Computed values

* Rb4HCl3 (space group P4/mmm), Se substituting for Cl (site 1 of 2), 1 of 12 replaced: DFT (LDA) total magnetization of the cell 1 Bohr magnetons, largest atomic spin magnetic moment 0.532 Bohr magnetons
* Ga2AlAs3 (space group P3m1), neutral As vacancy (next to 4 Ga), 24-atom cell: revPBE (remark: doubtful: the moment doesn't fit the electron count, so bands are partly filled on this k-mesh) total magnetization of the cell 0.775 Bohr magnetons, largest atomic spin magnetic moment 0.052 Bohr magnetons
* MgCd2S3 (space group P63mc), In substituting for Cd (site 2 of 2), 1 in 12: PBE+D3(BJ) (remark: doubtful: the moment doesn't fit the electron count, so bands are partly filled on this k-mesh) total magnetization of the cell 0.778 Bohr magnetons, largest atomic spin magnetic moment 0.191 Bohr magnetons
* lonsdaleite (C) (space group P63/mmc), neutral H interstitial, 72-atom cell: DFT-r2SCAN total magnetization of the cell 1 Bohr magnetons, largest atomic spin magnetic moment 0.142 Bohr magnetons
* ScInGaN3 (space group Imm2), neutral N interstitial, biaxially strained by -2.4% in the (001) plane (tetragonal {001}), cell of 30 atoms: TPSS total magnetization of the cell 1 Bohr magnetons, largest atomic spin magnetic moment 0.245 Bohr magnetons
* Ge3Si3N8 (space group Pm), Ga substituting for Si (site 2 of 3), 1 of 6 replaced: DFT-PBEsol (remark: doubtful) total magnetization of the cell 0.007 Bohr magnetons, largest atomic spin magnetic moment 0.001 Bohr magnetons
* GeSiN2O (space group P2_1), B substituting for Si, 1 of 6 replaced: DFT-r2SCAN total magnetization of the cell 1 Bohr magnetons, largest atomic spin magnetic moment 0.287 Bohr magnetons
* ZnCdGeSiO6 (space group R3), Cu substituting for Cd, 1 of 4 replaced: DFT-r2SCAN total magnetization of the cell 0.999 Bohr magnetons, largest atomic spin magnetic moment 0.655 Bohr magnetons
* Mg2ZnO3 (space group P-3m1), N substituting for O (next to 3 Mg and 3 Zn), biaxially strained by +3% in the (0001) plane ({111} in cubic notation), substituted fraction 1/12: DFT-PBE total magnetization of the cell 0.999 Bohr magnetons, largest atomic spin magnetic moment 0.371 Bohr magnetons
* WS2 (space group P6_3/mmc), Bi substituting for S, 1 of 16 replaced: r²SCAN+D3(BJ) total magnetization of the cell 0.989 Bohr magnetons, largest atomic spin magnetic moment 0.144 Bohr magnetons
* Hf3ZrO8 (space group I-42m), neutral Hf vacancy (site 2 of 2), simulation box of 24 atoms: DFT-PBEsol (remark: doubtful: the moment doesn't fit the electron count, so bands are partly filled on this k-mesh) total magnetization of the cell 1.633 Bohr magnetons, largest atomic spin magnetic moment 0.302 Bohr magnetons
* LuScSi2O7 (space group C2), Ga substituting for Si, 1 of 8 replaced: DFT-PBE total magnetization of the cell 0.994 Bohr magnetons, largest atomic spin magnetic moment 0.268 Bohr magnetons
* Cd8Se7Te (space group P1), neutral Cd vacancy (site 7 of 8), simulation box of 32 atoms: DFT-PBEsol (remark: doubtful) total magnetization of the cell 0.489 Bohr magnetons, largest atomic spin magnetic moment 0.099 Bohr magnetons
* Ge2Si5C (space group I-4), Mg substituting for Si (next to 4 Si), 1 in 20: DFT-PBE (remark: doubtful: the moment doesn't fit the electron count, so bands are partly filled on this k-mesh) total magnetization of the cell 0.664 Bohr magnetons, largest atomic spin magnetic moment 0.030 Bohr magnetons
* Na4HgP2 (space group R-3m), C substituting for P, 1 in 8: DFT-PBEsol total magnetization of the cell 1 Bohr magnetons, largest atomic spin magnetic moment 0.349 Bohr magnetons
* LuSc2F9 (space group Cmmm), neutral F vacancy (site 3 of 4), simulation box of 24 atoms: DFT-PBEsol total magnetization of the cell 1 Bohr magnetons, largest atomic spin magnetic moment 0.126 Bohr magnetons
* Al2GaN3 (space group P3m1), Mg substituting for Al (site 1 of 4), 1 of 16 replaced: DFT-PBEsol (remark: doubtful: the moment doesn't fit the electron count, so bands are partly filled on this k-mesh) total magnetization of the cell 0.626 Bohr magnetons, largest atomic spin magnetic moment 0.100 Bohr magnetons
* Mg2TiGeO6 (space group R3), Ga substituting for Ge, 1 of 4 replaced: DFT-PBE total magnetization of the cell 1 Bohr magnetons, largest atomic spin magnetic moment 0.098 Bohr magnetons
* NbWCrN3 (space group P3m1), Sb substituting for Nb (site 1 of 2), doped with 25% antimony: DFT-PBEsol (remark: doubtful) total magnetization of the cell 3.607 Bohr magnetons, largest atomic spin magnetic moment 1.496 Bohr magnetons
* Mg2SnGeO6 (space group R3), neutral Sn vacancy, simulation box of 40 atoms: DFT-PBE total magnetization of the cell 4 Bohr magnetons, largest atomic spin magnetic moment 0.506 Bohr magnetons
* Ga3AlN4 (space group P3m1), neutral N vacancy (site 2 of 4), simulation box of 32 atoms: DFT-PBEsol (remark: doubtful) total magnetization of the cell 0.188 Bohr magnetons, largest atomic spin magnetic moment 0.009 Bohr magnetons
* T2-MgAl2C2 (space group P-3m1), P substituting for C, 8.33% P: DFT-PBEsol (remark: doubtful) total magnetization of the cell 0.096 Bohr magnetons, largest atomic spin magnetic moment 0.001 Bohr magnetons
* Ge3Si5 (space group Amm2), neutral Si vacancy (next to 4 Si), under +4.5% of biaxial strain in the (001) plane, 32-atom cell: MS2 (remark: doubtful: the moment doesn't fit the electron count, so bands are partly filled on this k-mesh) total magnetization of the cell 0.667 Bohr magnetons, largest atomic spin magnetic moment 0.117 Bohr magnetons
* Mg2SnSiN4 (space group I-4), neutral Si-on-Mg antisite (site 2 of 2), 40-atom cell: DFT-PBEsol (remark: doubtful) total magnetization of the cell 0.380 Bohr magnetons, largest atomic spin magnetic moment 0.021 Bohr magnetons
* Sn5Si (space group P-3m1), neutral Cu in an interstitial position, simulation box of 36 atoms: DFT (LDA) (remark: doubtful) total magnetization of the cell 0.000 Bohr magnetons, largest atomic spin magnetic moment 0.000 Bohr magnetons
* LaYNb2O8 (space group C2), Mo substituting for Nb (site 2 of 2), 1 of 4 replaced: AM05 total magnetization of the cell 1 Bohr magnetons, largest atomic spin magnetic moment 0.407 Bohr magnetons
* elpasolite Na2LiAlH6, Pb substituting for Li, 1 of 4 replaced: LDA (VWN) (remark: doubtful) total magnetization of the cell 0.166 Bohr magnetons, largest atomic spin magnetic moment 0.014 Bohr magnetons
* Na2SeO4 (space group Fddd), neutral Se-on-Na antisite, 28-atom cell: DFT-PBE total magnetization of the cell 0.999 Bohr magnetons, largest atomic spin magnetic moment 0.496 Bohr magnetons
* CdSbS2Br (space group C2/m), neutral Sb vacancy, simulation box of 30 atoms: DFT-PBEsol (remark: doubtful: the moment doesn't fit the electron count, so bands are partly filled on this k-mesh) total magnetization of the cell 0.840 Bohr magnetons, largest atomic spin magnetic moment 0.057 Bohr magnetons
* Ga2SeS (space group P-6m2), Cd substituting for Ga (next to 1 Ga and 3 S), 1 of 16 replaced: optB88-vdW (remark: doubtful) total magnetization of the cell 0.188 Bohr magnetons, largest atomic spin magnetic moment 0.020 Bohr magnetons
* CdZn6O7 (space group C2/m), N substituting for O (site 1 of 4), doped with 14.3% nitrogen: DFT (LDA) (remark: doubtful) total magnetization of the cell 0.402 Bohr magnetons, largest atomic spin magnetic moment 0.092 Bohr magnetons
* GeSi2N4 (space group P2_1/m), neutral N interstitial, simulation box of 28 atoms: DFT-PBEsol total magnetization of the cell 1 Bohr magnetons